{"compound": "ErBiO3", "space_group": "Pnma", "method": "a learned potential, on slabs that it relaxed and DFT didn't", "average surface energy of the equilibrium crystal shape from slabs relaxed with a machine-learned potential rather than DFT [J/m2]": 0.73, "surface area share of the dominant form in the equilibrium morphology (slabs relaxed by ML potential, not DFT) [%]": 42, "Wulff shape flatness (MLIP-relaxed slabs, no DFT relaxation)": 1.84, "elongation of the Wulff construction from slabs optimized with a machine learning interatomic potential but not with DFT": 1.2, "ECS sphericity from MLFF-relaxed slabs without DFT relaxation": 0.85}
{"compound": "Ca2CuGaC6", "space_group": "P-6m2", "method": "a learned potential, on slabs that it relaxed and DFT didn't", "average surface energy of the equilibrium crystal shape from slabs relaxed with a machine-learned potential rather than DFT [J/m2]": 1.07, "surface area share of the dominant form in the equilibrium morphology (slabs relaxed by ML potential, not DFT) [%]": 52, "Wulff shape flatness (MLIP-relaxed slabs, no DFT relaxation)": 3.43, "elongation of the Wulff construction from slabs optimized with a machine learning interatomic potential but not with DFT": 1, "ECS sphericity from MLFF-relaxed slabs without DFT relaxation": 0.73}
{"compound": "EuF3", "space_group": "P63/mmc", "method": "a learned potential, on slabs that it relaxed and DFT didn't", "average surface energy of the equilibrium crystal shape from slabs relaxed with a machine-learned potential rather than DFT [J/m2]": 0.82, "surface area share of the dominant form in the equilibrium morphology (slabs relaxed by ML potential, not DFT) [%]": 34, "Wulff shape flatness (MLIP-relaxed slabs, no DFT relaxation)": 1, "elongation of the Wulff construction from slabs optimized with a machine learning interatomic potential but not with DFT": 1.19, "ECS sphericity from MLFF-relaxed slabs without DFT relaxation": 0.96}
{"compound": "ScInSi", "space_group": "Cmcm", "method": "a learned potential, on slabs that it relaxed and DFT didn't", "average surface energy of the equilibrium crystal shape from slabs relaxed with a machine-learned potential rather than DFT [J/m2]": 0.98, "surface area share of the dominant form in the equilibrium morphology (slabs relaxed by ML potential, not DFT) [%]": 38, "Wulff shape flatness (MLIP-relaxed slabs, no DFT relaxation)": 1.12, "elongation of the Wulff construction from slabs optimized with a machine learning interatomic potential but not with DFT": 1.13, "ECS sphericity from MLFF-relaxed slabs without DFT relaxation": 0.94}
{"compound": "Re2Pd2Ag", "space_group": "P-3m1", "system": "face: (0 0 1)", "method": "a learned potential, on slabs that it relaxed and DFT didn't", "average surface energy of the equilibrium crystal shape from slabs relaxed with a machine-learned potential rather than DFT [J/m2]": 2.20, "surface area share of the dominant form in the equilibrium morphology (slabs relaxed by ML potential, not DFT) [%]": 36, "Wulff shape flatness (MLIP-relaxed slabs, no DFT relaxation)": 1.48, "elongation of the Wulff construction from slabs optimized with a machine learning interatomic potential but not with DFT": 1, "ECS sphericity from MLFF-relaxed slabs without DFT relaxation": 0.90, "A({001})/A_total in the Wulff construction (slabs relaxed by MLIP only, not DFT) [%]": 36}
{"compound": "hexagonal Gd2O2S", "space_group": "P-3m1", "method": "a learned potential, on slabs that it relaxed and DFT didn't", "average surface energy of the equilibrium crystal shape from slabs relaxed with a machine-learned potential rather than DFT [J/m2]": 0.95, "surface area share of the dominant form in the equilibrium morphology (slabs relaxed by ML potential, not DFT) [%]": 89, "Wulff shape flatness (MLIP-relaxed slabs, no DFT relaxation)": 1, "elongation of the Wulff construction from slabs optimized with a machine learning interatomic potential but not with DFT": 1.12, "ECS sphericity from MLFF-relaxed slabs without DFT relaxation": 0.84}
{"compound": "BiSF", "space_group": "I4/m", "method": "a learned potential, on slabs that it relaxed and DFT didn't", "average surface energy of the equilibrium crystal shape from slabs relaxed with a machine-learned potential rather than DFT [J/m2]": 0.29, "surface area share of the dominant form in the equilibrium morphology (slabs relaxed by ML potential, not DFT) [%]": 44, "Wulff shape flatness (MLIP-relaxed slabs, no DFT relaxation)": 1, "elongation of the Wulff construction from slabs optimized with a machine learning interatomic potential but not with DFT": 1.4, "ECS sphericity from MLFF-relaxed slabs without DFT relaxation": 0.91}
{"compound": "SrN2 (strontium pernitride)", "space_group": "I4/mmm", "method": "a learned potential, on slabs that it relaxed and DFT didn't", "average surface energy of the equilibrium crystal shape from slabs relaxed with a machine-learned potential rather than DFT [J/m2]": 0.64, "surface area share of the dominant form in the equilibrium morphology (slabs relaxed by ML potential, not DFT) [%]": 69, "Wulff shape flatness (MLIP-relaxed slabs, no DFT relaxation)": 1, "elongation of the Wulff construction from slabs optimized with a machine learning interatomic potential but not with DFT": 1.19, "ECS sphericity from MLFF-relaxed slabs without DFT relaxation": 0.81}
{"compound": "NaZrAsCl", "space_group": "P4/mmm", "system": "face: (0 0 1)", "method": "a learned potential, on slabs that it relaxed and DFT didn't", "average surface energy of the equilibrium crystal shape from slabs relaxed with a machine-learned potential rather than DFT [J/m2]": 0.52, "surface area share of the dominant form in the equilibrium morphology (slabs relaxed by ML potential, not DFT) [%]": 55, "Wulff shape flatness (MLIP-relaxed slabs, no DFT relaxation)": 1.63, "elongation of the Wulff construction from slabs optimized with a machine learning interatomic potential but not with DFT": 1, "ECS sphericity from MLFF-relaxed slabs without DFT relaxation": 0.79, "A({001})/A_total in the Wulff construction (slabs relaxed by MLIP only, not DFT) [%]": 45}
{"compound": "La2Os2I", "space_group": "P-6m2", "system": "face: (0 0 1)", "method": "a learned potential, on slabs that it relaxed and DFT didn't", "average surface energy of the equilibrium crystal shape from slabs relaxed with a machine-learned potential rather than DFT [J/m2]": 0.90, "surface area share of the dominant form in the equilibrium morphology (slabs relaxed by ML potential, not DFT) [%]": 42, "Wulff shape flatness (MLIP-relaxed slabs, no DFT relaxation)": 2.31, "elongation of the Wulff construction from slabs optimized with a machine learning interatomic potential but not with DFT": 1, "ECS sphericity from MLFF-relaxed slabs without DFT relaxation": 0.85, "A({001})/A_total in the Wulff construction (slabs relaxed by MLIP only, not DFT) [%]": 42}
{"compound": "NdPO4 (neodymium orthophosphate)", "space_group": "C222", "method": "a learned potential, on slabs that it relaxed and DFT didn't", "average surface energy of the equilibrium crystal shape from slabs relaxed with a machine-learned potential rather than DFT [J/m2]": 0.75, "surface area share of the dominant form in the equilibrium morphology (slabs relaxed by ML potential, not DFT) [%]": 39, "Wulff shape flatness (MLIP-relaxed slabs, no DFT relaxation)": 1.07, "elongation of the Wulff construction from slabs optimized with a machine learning interatomic potential but not with DFT": 2.31, "ECS sphericity from MLFF-relaxed slabs without DFT relaxation": 0.79}
{"compound": "BaGaSiH", "space_group": "P3m1", "system": "face: (0 0 1)", "method": "a learned potential, on slabs that it relaxed and DFT didn't", "average surface energy of the equilibrium crystal shape from slabs relaxed with a machine-learned potential rather than DFT [J/m2]": 0.89, "surface area share of the dominant form in the equilibrium morphology (slabs relaxed by ML potential, not DFT) [%]": 52, "Wulff shape flatness (MLIP-relaxed slabs, no DFT relaxation)": 1.05, "elongation of the Wulff construction from slabs optimized with a machine learning interatomic potential but not with DFT": 1, "ECS sphericity from MLFF-relaxed slabs without DFT relaxation": 0.95, "A({001})/A_total in the Wulff construction (slabs relaxed by MLIP only, not DFT) [%]": 12}
{"compound": "Gd3O4I", "space_group": "I-4m2", "method": "a learned potential, on slabs that it relaxed and DFT didn't", "average surface energy of the equilibrium crystal shape from slabs relaxed with a machine-learned potential rather than DFT [J/m2]": 0.65, "surface area share of the dominant form in the equilibrium morphology (slabs relaxed by ML potential, not DFT) [%]": 44, "Wulff shape flatness (MLIP-relaxed slabs, no DFT relaxation)": 2.24, "elongation of the Wulff construction from slabs optimized with a machine learning interatomic potential but not with DFT": 1, "ECS sphericity from MLFF-relaxed slabs without DFT relaxation": 0.83}
{"compound": "NdTmS3", "space_group": "Cmcm", "method": "a learned potential, on slabs that it relaxed and DFT didn't", "average surface energy of the equilibrium crystal shape from slabs relaxed with a machine-learned potential rather than DFT [J/m2]": 0.83, "surface area share of the dominant form in the equilibrium morphology (slabs relaxed by ML potential, not DFT) [%]": 36, "Wulff shape flatness (MLIP-relaxed slabs, no DFT relaxation)": 1.06, "elongation of the Wulff construction from slabs optimized with a machine learning interatomic potential but not with DFT": 1.13, "ECS sphericity from MLFF-relaxed slabs without DFT relaxation": 0.90}
{"compound": "rhombohedral holmium oxide fluoride", "method": "a learned potential, on slabs that it relaxed and DFT didn't", "average surface energy of the equilibrium crystal shape from slabs relaxed with a machine-learned potential rather than DFT [J/m2]": 0.74, "surface area share of the dominant form in the equilibrium morphology (slabs relaxed by ML potential, not DFT) [%]": 59, "Wulff shape flatness (MLIP-relaxed slabs, no DFT relaxation)": 1.57, "elongation of the Wulff construction from slabs optimized with a machine learning interatomic potential but not with DFT": 1, "ECS sphericity from MLFF-relaxed slabs without DFT relaxation": 0.82}
{"compound": "Pt2Ga3", "space_group": "P-3m1", "system": "face: (0 0 1)", "method": "a learned potential, on slabs that it relaxed and DFT didn't", "average surface energy of the equilibrium crystal shape from slabs relaxed with a machine-learned potential rather than DFT [J/m2]": 1.31, "surface area share of the dominant form in the equilibrium morphology (slabs relaxed by ML potential, not DFT) [%]": 62, "Wulff shape flatness (MLIP-relaxed slabs, no DFT relaxation)": 1, "elongation of the Wulff construction from slabs optimized with a machine learning interatomic potential but not with DFT": 1.07, "ECS sphericity from MLFF-relaxed slabs without DFT relaxation": 0.91, "A({001})/A_total in the Wulff construction (slabs relaxed by MLIP only, not DFT) [%]": 7}